TiNbMoCo [F-43m] was studied in PBEsol+DMFT, where its largest paramagnetic-state d-shell local moment at long times equals 0.293 μ_B and its largest unscreened (instantaneous) d-shell local moment equals 1.735 μ_B.
cubic PdAgTl2Cl6 [Fm-3m] was studied in PBEsol+DMFT, where its largest paramagnetic-state d-shell local moment at long times equals 0.276 μ_B and its largest unscreened (instantaneous) d-shell local moment equals 1.064 μ_B.